{"compound": "α-cristobalite SiO₂(101) slab terminated by 4.9 single Si–OH groups per nm² of surface", "system": "etch step (*CH2)(*O)2SiF + HF(g) → (*CH2)(*O)SiF2 + *OH (HF breaking the Si-O back bond; CH2 in place of one of the site's O neighbours), 1.63 nm² cell", "method": "r²SCAN+rVV10", "outward dipole moment of the cell with the products adsorbed, relative to the unreacted surface [e Å]": -0.02}
{"compound": "Cu2O(100) with 5.6 bridging OH per nm² (a model of copper's native oxide)", "system": "reaction O-H* + HfCp2Cl2 → O-Hf(C5H5)Cl2* + CpH (HfCp2Cl2 = dichlorobis(cyclopentadienyl)hafnium), 1.43 nm² cell", "method": "r²SCAN+rVV10", "Hf–O bond length of the newly formed bond in the product [Å]": 1.90}
{"compound": "titanium-doped ZrO₂ in the polar Pca2_1 phase, Ti on 6.25% of cation sites", "system": "(001) film at +1% biaxial strain, one quasi-random Zr30Ti2O64 cell, single domain, axis 1 the long one and 3 along the polarization as counted from fluorite", "method": "r²SCAN+rVV10", "frozen-ion piezoelectric constant e33 [C/m²]": 0.64, "ion-relaxation contribution to e33 [C/m²]": -2.88, "unrelaxed-ion elastic constant C33 [GPa]": 420}
{"compound": "gas-phase reaction P(NEtMe)3 → P(NHMe)(NEtMe)2 + C2H4", "method": "PBE0-D3(BJ)", "remark": "not checked against measurements", "ΔH^‡(298 K), single step [kJ/mol]": 267.8, "one-step activation entropy at 298 K and 1 bar [J/(mol K)]": -9}
{"compound": "Ta", "space_group": "Im-3m", "system": "interstitial O, in the lowest form on its migration path", "method": "RPBE", "remark": "the same calculation in PBEsol missed its lab check", "algebraically smallest eigenvalue of Pij, the elastic dipole tensor (positive if the crystal expands) [eV]": 5.4, "intermediate eigenvalue of the elastic dipole tensor (positive for lattice expansion) [eV]": 5.4, "largest principal value of the elastic dipole tensor (positive for lattice expansion) [eV]": 12.9}
{"compound": "Ga₂NiSc", "space_group": "No. 63", "system": "r2SCAN structure, axes a < c < b", "method": "LAK + Boltzmann transport with a constant mean free path", "remark": "not checked against measurements", "orbital MR (B ⊥ I, Bλ = 100 T nm, three-axis average) [%]": 1.1, "orbital MR (B ⊥ I, Bλ = 1000 T nm, three-axis average) [%]": 25, "orbital magnetoresistance with field parallel to current (average of three axes, B times mean free path = 100 T nm) [%]": 0.34, "orbital magnetoresistance with field parallel to current (average of three axes, B times mean free path = 1000 T nm) [%]": 8.1}
{"compound": "GaInO₄Zn", "space_group": "No. 10", "system": "hydrogen-vacancy pair (Hᵢ–v_{In}), Ga and Zn ordered in rows, charge -2, Cs symmetry, local vibrational mode: the highest of 3, mainly a stretch of O-H", "method": "DFT-r2SCAN", "1D anharmonic fundamental frequency along this mode [1/cm]": 3423, "anharmonic first-overtone frequency [1/cm]": 6672, "anharmonically corrected fundamental band position after H-to-D exchange [1/cm]": 2525, "anharmonic H/D frequency ratio": 1.356, "(ν_anh − ν_harm)/ν_harm [%]": -4.7}
{"compound": "amorphous 3:1:1 indium-gallium-zinc oxide", "system": "O atom (bonded to 3 In and 1 Ga; 3.89 Å from the defect) at an O vacancy (charge +2; the missing O was bonded to 2 In and 2 Zn; nearest metals In at 2.0 Å, Zn at 2.3 Å, Zn at 2.3 Å, In at 3.0 Å and Zn at 3.4 Å)", "method": "LAK on r²SCAN geometries", "remark": "such values missed their lab check; a learned potential made the glass; includes a lasting rearrangement of the glass", "C_Q(¹⁷O) [MHz]": -2.79}
{"compound": "the reaction N(CH3)2* → CH3NCH2* + H* on Si-terminated Mo3Si(110)", "method": "harmonic transition-state theory on optB88-vdW//rev-vdW-DF2", "remark": "the same calculation in rev-vdW-DF2 missed its lab check on barriers", "log10(kf/s⁻¹) at 200 °C": 3.3, "log10(kf/s⁻¹) at 300 °C": 4.9, "log10(kf/s⁻¹) at 400 °C": 6.1, "log10 of the reverse rate constant in s⁻¹ at 300 °C, per site at unit coverages": 8.4}
{"compound": "bare TiN(100)", "system": "reaction [C5H7O2]* + MoOF4 → F* + [C5H7O2]MoOF3* at a full inhibitor layer of acetylacetone (enol) (bound by Hacac → C5H7O2* + ½ H2; 3.4 per nm²), 1.78 nm² cell, gas at 10 Pa", "method": "transition-state theory on r²SCAN+rVV10", "remark": "not checked against measurements; each molecule is taken to wait as the bound ion; its electronic state is in doubt; the adsorbed precursor is ionized, so this holds only at about one per cell; the product can fall back, so it assumes a further step that takes 1 s; with estimated vibrations", "log10 of net reaction events per site per second at 250 °C, disregarding competing reactions": -8.2, "log10 of net reaction events per site per second at 400 °C, disregarding competing reactions": -6.9, "log10 of net reaction events per site per second at 550 °C, disregarding competing reactions": -7.3}
{"compound": "amorphous indium gallium oxide with an atomic In:Ga ratio of 3:1", "system": "O atom (bonded to 3 In and 1 Ga; 2.73 Å from the defect) at an O vacancy holding one H (charge -1; as H on metal; the missing O was bonded to 2 In and 2 Ga; nearest metals Ga at 2.0 Å, In at 2.2 Å, In at 2.4 Å, Ga at 2.5 Å and Ga at 3.3 Å)", "method": "HSE06 on r²SCAN geometries", "remark": "such values missed their lab check; a learned potential made the glass; it may ionize in a larger cell; metals trap two of the electrons, and in HSE06 such forms are almost never as stable as charge +1; includes a lasting rearrangement of the glass", "C_Q(¹⁷O) [MHz]": -2.67}
{"compound": "diamond cubic Si", "space_group": "Fd-3m", "system": "S on Si's site next to a vacancy of Si, charge +1, spin 1/2, about Cs symmetry, nucleus: Si with 4 Si at 2.35 to 2.36 Å, 5.92 Å from the atom with the most spin, mean of 2 alike", "method": "r²SCAN on HSE06 geometries", "remark": "the isotropic part lacks core polarization", "²⁹Si Fermi contact term [MHz]": -12.6, "anisotropic HF interaction constant b for ²⁹Si (defined by A∥ = a + 2b) [MHz]": -2.05}
{"compound": "amorphous indium zinc oxide with an atomic In:Zn ratio of 1:2", "system": "O atom (bonded to 2 In and 1 Zn; 3.82 Å from the defect) at interstitial H (charge -1; as H on metal; nearest metals In at 1.9 Å, In at 1.9 Å, In at 3.1 Å, Zn at 3.1 Å and Zn at 3.2 Å)", "method": "HSE06 on r²SCAN geometries", "remark": "such values missed their lab check; a learned potential made the glass; usually not the lowest form at this charge; the sign means little, as η is near 1", "C_Q(¹⁷O) [MHz]": -5.05}
{"compound": "zincblende Ge₀.₅Si₀.₅", "system": "calcium incorporated on the germanium sublattice (CaGe), ordered model, charge -2, Ca relaxed off the site", "method": "DFT-HSE06", "remark": "from a small supercell, whose images affect the defect strongly", "d(Ca–Si) for the 3 closest Si neighboring Ca or its starting site [Å]": 2.81, "Ca–Si bond-stretching force constant k (3 closest Si among the neighbours of Ca and of its original site) [eV/Å²]": 4.8, "d(Ca–Si) for the 4th closest Si atom among the neighbours of Ca and of its initial site [Å]": 2.86, "stretching constant k(Ca–Si) for the 4th nearest Si among atoms neighboring Ca or its starting site [eV/Å²]": 4.2}
{"compound": "amorphous indium zinc oxide with an atomic In:Zn ratio of 1:5", "system": "In atom (neighbours O at 2.06, 2.08, 2.10, 2.16 and 2.18 Å; nearest metal Zn at 2.90 Å; 2.93 Å from the defect) at an O vacancy (charge +2; the missing O was bonded to 3 In; nearest metals In at 2.1 Å, In at 2.3 Å, In at 2.9 Å, Zn at 2.9 Å and Zn at 3.1 Å)", "method": "LAK ΔSCF on r²SCAN geometries", "remark": "not checked against measurements; a learned potential made the glass; includes a lasting rearrangement of the glass; without the cell's charged background, about 0.2 eV higher per unit of positive charge", "In 3d BE shift vs. mean In BE of the defect-free film [eV]": -0.48}
{"compound": "amorphous gallium zinc oxide with an atomic Ga:Zn ratio of 1:2", "system": "O atom (bonded to 1 Ga and 2 Zn; to 2 Ga and 2 Zn without the defect; 3.70 Å from the defect) at interstitial H (charge -1; as a hydroxyl; nearest metals Ga at 2.3 Å, Zn at 2.3 Å, Zn at 2.4 Å, Zn at 2.6 Å and Zn at 2.7 Å)", "method": "DFT-r2SCAN", "remark": "such values missed their lab check; a learned potential made the glass; metals trap two of the electrons, and in HSE06 such forms are almost never as stable as charge +1; includes a lasting rearrangement of the glass", "C_Q(¹⁷O) [MHz]": 3.21, "EFG asymmetry parameter η": 0.84}